When interstitial fluorine just below the Si/Ti-terminated (210) surface of TiSi (axes b < c < a, the most weakly bound atom of an adsorbed layer of 5.1 F atoms/nm² (5 per cell), with the others left on the surface, most stable site 2.15 to 4.3 Å deep) is calculated with RPBE on rescaled rev-vdW-DF2 geometries (remark: the same calculation in rev-vdW-DF2 missed its lab check on pure metals), the energy relative to F on the surface is 2.56 eV.